crystal; system; theory; remark; thermochemical reaction threshold ΔE(0 K) [eV]
gas-phase electron-impact dissociative ionization SnOF + e⁻ → O⁺ + SnF + 2e⁻; -; CCSD(T)//ωB97X-D3(BJ); not checked against measurements; 16.90
dissociative attachment process e + FeI(CO)₂ → I + Fe(CO)₂⁻ in the gas phase; -; r2SCAN-D4//ωB97X-D3(BJ); "not checked against measurements; a ground state's spin is unsure"; 1.96
gas-phase dissociative electron attachment e⁻ + SnCl2(OEt) → SnCl2⁻ + OEt; -; PBE0-D3(BJ)//ωB97X-D3(BJ); "not checked against measurements; a structure keeps a stray imaginary mode"; -0.38
gas-phase dissociative ionization e⁻ + n-C4H10 → CH3CHCH2CH3 + H⁺ + 2 e⁻; parent molecule: butane; PBE0-D3(BJ)//ωB97X-D3(BJ); -; 17.61
dissociative attachment process e + CrS₂ → S + CrS⁻ in the gas phase; -; r2SCAN-D4//ωB97X-D3(BJ); not checked against measurements; 2.03
gas-phase dissociative ionization e⁻ + PH2(OiPr) → PH(OiPr) + H⁺ + 2 e⁻; -; CCSD(T)//ωB97X-D3(BJ); not checked against measurements; 16.87
the gas-phase dissociative electron attachment e⁻ + CF3CHF → C2HF3 + F⁻; parent molecule: 1,2,2,2-tetrafluoroethyl radical; PBE0-D3(BJ)//ωB97X-D3(BJ); not checked against measurements; -0.28
gas-phase dissociative electron attachment e⁻ + SiMe(SiH3) → SiMe + SiH3⁻; -; ωB97M-V//ωB97X-D3(BJ); not checked against measurements; 1.18
gas-phase electron-impact dissociative ionization AlOF₂ + e⁻ → O⁺ + AlF₂ + 2e⁻; -; ωB97M-V//ωB97X-D3(BJ); "not checked against measurements; unsure, as CCSD(T) disagrees"; 18.43
the gas-phase ion-pair formation e⁻ + SnH2(iPr) → SnH2⁻ + iPr⁺ + e⁻; -; ωB97M-V//ωB97X-D3(BJ); not checked against measurements; 7.49
gas-phase dissociative ionization e⁻ + MoCp2(NH2)2 → MoCp2(NH2) + NH2⁺ + 2 e⁻; -; ωB97M-V//ωB97X-D3(BJ); not checked against measurements; 13.09
gas-phase electron-impact dissociative ionization YCl₂(SH) + e⁻ → Cl⁺ + YCl(SH) + 2e⁻; -; CCSD(T)//ωB97X-D3(BJ); not checked against measurements; 18.26